When CB electrons in tetragonal YCuOS in P4/nmm is calculated with r2SCAN+SOC, the thermopower at 300 K for a doping level of 1e+18 cm⁻³ is -372 μV/K, the thermopower at 300 K for a doping level of 1e+19 cm⁻³ is -186 μV/K and the thermopower at 300 K for a doping level of 1e+20 cm⁻³ is -59 μV/K.
When CB electrons in monoclinic Pb2Te3 in C2/c is calculated with r2SCAN+SOC (remark: The undoped crystal's own electrons and holes change the coefficient by 10 μV/K or more up to 10¹⁹ per cm³ at 600 K and up to 10²⁰ at 900 K, and the second set's often at heavier doping and lower temperature too. Those values, of which some even have their sign reversed, hang on the gap, and on giving electrons and holes the same relaxation time. r2SCAN usually makes a gap too narrow. HSE06 gives these bands a gap of 0.42 eV), the thermopower at 300 K for a doping level of 1e+18 cm⁻³ is -445 μV/K, the thermopower at 300 K for a doping level of 1e+19 cm⁻³ is -259 μV/K, the thermopower at 300 K for a doping level of 1e+20 cm⁻³ is -102 μV/K and the thermopower at 300 K for a doping level of 1e+21 cm⁻³ is -32 μV/K.
We ran r2SCAN+SOC on CB electrons in tetragonal ErNiBC in P4/nmm (remark: The undoped crystal's own electrons and holes change the coefficient by 10 μV/K or more up to 10²¹ per cm³ at 300 K, up to 10²¹ at 600 K and up to 10²¹ at 900 K, and the second set's often at heavier doping and lower temperature too. Those values, of which some even have their sign reversed, hang on the overlap, and on giving electrons and holes the same relaxation time. r2SCAN can close a real gap) and found that its thermopower at 300 K for a doping level of 1e+18 cm⁻³ is -2 μV/K, its thermopower at 300 K for a doping level of 1e+19 cm⁻³ is -2 μV/K, its thermopower at 300 K for a doping level of 1e+20 cm⁻³ is -2 μV/K and its thermopower at 300 K for a doping level of 1e+21 cm⁻³ is 2 μV/K.
We ran r2SCAN+SOC on hole transport in cubic Ag3Sn2Si3P6 in I-43m (remark: The undoped crystal's own electrons and holes change the coefficient by 10 μV/K or more up to 10¹⁸ per cm³ at 300 K, up to 10¹⁹ at 600 K and up to 10²⁰ at 900 K, and the second set's often at heavier doping and lower temperature too. Those values, of which some even have their sign reversed, hang on the gap, and on giving electrons and holes the same relaxation time. r2SCAN usually makes a gap too narrow. HSE06 gives these bands a gap of 0.49 eV) and found that its thermopower at 300 K for a doping level of 1e+18 cm⁻³ is 630 μV/K, its thermopower at 300 K for a doping level of 1e+19 cm⁻³ is 464 μV/K, its thermopower at 300 K for a doping level of 1e+20 cm⁻³ is 264 μV/K and its thermopower at 300 K for a doping level of 1e+21 cm⁻³ is 52 μV/K.
When hole transport in pentahydrite (MgSO4·5H2O) is calculated with r2SCAN+SOC (remark: The holes are so heavy that they may hop rather than move in bands, which the calculation assumes), the thermopower at 300 K for a doping level of 1e+18 cm⁻³ is 782 μV/K, the thermopower at 300 K for a doping level of 1e+19 cm⁻³ is 584 μV/K, the thermopower at 300 K for a doping level of 1e+20 cm⁻³ is 385 μV/K and the thermopower at 300 K for a doping level of 1e+21 cm⁻³ is 185 μV/K.
We ran r2SCAN+SOC on hole transport in monoclinic Sr2Cu2ZrS5 in C2/m (remark: The undoped crystal's own electrons and holes change the coefficient by 10 μV/K or more up to 10¹⁸ per cm³ at 300 K, up to 10¹⁹ at 600 K and up to 10²⁰ at 900 K, and the second set's often at heavier doping and lower temperature too. Those values, of which some even have their sign reversed, hang on the gap, and on giving electrons and holes the same relaxation time. r2SCAN usually makes a gap too narrow. HSE06 gives these bands a gap of 0.91 eV) and found that its thermopower at 300 K for a doping level of 1e+18 cm⁻³ is 470 μV/K, its thermopower at 300 K for a doping level of 1e+19 cm⁻³ is 288 μV/K, its thermopower at 300 K for a doping level of 1e+20 cm⁻³ is 132 μV/K and its thermopower at 300 K for a doping level of 1e+21 cm⁻³ is 70 μV/K.
We ran HSE06+SOC on CB electrons in orthorhombic CuAlTeS in I212121 and found that its thermopower at 300 K for a doping level of 1e+18 cm⁻³ is -318 μV/K, its thermopower at 300 K for a doping level of 1e+19 cm⁻³ is -140 μV/K and its thermopower at 300 K for a doping level of 1e+20 cm⁻³ is -39 μV/K.
When CB electrons in hexagonal LiTaO2 in P63/mmc is calculated with r2SCAN+SOC, the thermopower at 300 K for a doping level of 1e+18 cm⁻³ is -615 μV/K, the thermopower at 300 K for a doping level of 1e+19 cm⁻³ is -419 μV/K, the thermopower at 300 K for a doping level of 1e+20 cm⁻³ is -236 μV/K and the thermopower at 300 K for a doping level of 1e+21 cm⁻³ is -111 μV/K.
When hole transport in monoclinic Nb2PdS5 in C2/m is calculated with r2SCAN+SOC (remark: The undoped crystal's own electrons and holes change the coefficient by 10 μV/K or more up to 10²¹ per cm³ at 300 K, up to 10²¹ at 600 K and up to 10²¹ at 900 K, and the second set's often at heavier doping and lower temperature too. Those values, of which some even have their sign reversed, hang on the overlap, and on giving electrons and holes the same relaxation time. r2SCAN can close a real gap. HSE06 gives these bands no gap), the thermopower at 300 K for a doping level of 1e+18 cm⁻³ is 9 μV/K, the thermopower at 300 K for a doping level of 1e+19 cm⁻³ is 9 μV/K, the thermopower at 300 K for a doping level of 1e+20 cm⁻³ is 12 μV/K and the thermopower at 300 K for a doping level of 1e+21 cm⁻³ is 20 μV/K.
When hole transport in rhombohedral AgNO3 in R3m is calculated with HSE06+SOC, the thermopower at 300 K for a doping level of 1e+18 cm⁻³ is 734 μV/K, the thermopower at 300 K for a doping level of 1e+19 cm⁻³ is 536 μV/K, the thermopower at 300 K for a doping level of 1e+20 cm⁻³ is 339 μV/K and the thermopower at 300 K for a doping level of 1e+21 cm⁻³ is 155 μV/K.
We ran HSE06+SOC on hole transport in orthorhombic AgNb3O8 in Ibam and found that its thermopower at 300 K for a doping level of 1e+18 cm⁻³ is 738 μV/K, its thermopower at 300 K for a doping level of 1e+19 cm⁻³ is 539 μV/K, its thermopower at 300 K for a doping level of 1e+20 cm⁻³ is 341 μV/K and its thermopower at 300 K for a doping level of 1e+21 cm⁻³ is 150 μV/K.
When electrons in YIn3S6 in P21/m is calculated with HSE06+SOC, the thermopower at 300 K for a doping level of 1e+18 cm⁻³ is -291 μV/K, the thermopower at 300 K for a doping level of 1e+19 cm⁻³ is -123 μV/K and the thermopower at 300 K for a doping level of 1e+20 cm⁻³ is -62 μV/K.
When hole transport in cubic PtIn6Ga2O8 in Fm-3m is calculated with r2SCAN+SOC (remark: The undoped crystal's own electrons and holes change the coefficient by 10 μV/K or more up to 10¹⁸ per cm³ at 600 K and up to 10¹⁹ at 900 K, and the second set's often at heavier doping and lower temperature too. Those values, of which some even have their sign reversed, hang on the gap, and on giving electrons and holes the same relaxation time. r2SCAN usually makes a gap too narrow. HSE06 gives these bands a gap of 1.47 eV; The holes are so heavy that they may hop rather than move in bands, which the calculation assumes), the thermopower at 300 K for a doping level of 1e+18 cm⁻³ is 786 μV/K, the thermopower at 300 K for a doping level of 1e+19 cm⁻³ is 587 μV/K, the thermopower at 300 K for a doping level of 1e+20 cm⁻³ is 389 μV/K and the thermopower at 300 K for a doping level of 1e+21 cm⁻³ is 189 μV/K.
When CB electrons in tetragonal KLiTe in P4/nmm is calculated with HSE06+SOC, the thermopower at 300 K for a doping level of 1e+18 cm⁻³ is -319 μV/K, the thermopower at 300 K for a doping level of 1e+19 cm⁻³ is -139 μV/K and the thermopower at 300 K for a doping level of 1e+20 cm⁻³ is -40 μV/K.
When CB electrons in hexagonal Mg2Sn3O8 in P63mc is calculated with HSE06+SOC, the thermopower at 300 K for a doping level of 1e+18 cm⁻³ is -344 μV/K, the thermopower at 300 K for a doping level of 1e+19 cm⁻³ is -160 μV/K and the thermopower at 300 K for a doping level of 1e+20 cm⁻³ is -43 μV/K.
We ran HSE06+SOC on hole transport in orthorhombic Ba3B2N4 in P212121 (remark: The holes are so heavy that they may hop rather than move in bands, which the calculation assumes) and found that its thermopower at 300 K for a doping level of 1e+18 cm⁻³ is 747 μV/K, its thermopower at 300 K for a doping level of 1e+19 cm⁻³ is 548 μV/K, its thermopower at 300 K for a doping level of 1e+20 cm⁻³ is 351 μV/K and its thermopower at 300 K for a doping level of 1e+21 cm⁻³ is 156 μV/K.